Simulation summary

| crystal | space group | case | method | ionisation energy [eV] |
|---|---|---|---|---|
| orthorhombic Cu2SiSSe2(100) | Cmc21 | 11.4 Å thick film | DFT-HSE06 | 5.72 |